DFT results

KLiTlF₅ (C2/c) / r2SCAN / E_form -2.57 eV atom⁻¹
Sr₄P (Fdd2) / r2SCAN+rVV10 / P magnetic moment 0.04 μB